We ran DFT (PBEsol) on GeSiSn2 [C2] and found that its softest optical mode frequency at q = 0 (negative if unstable) is 50.35 cm⁻¹.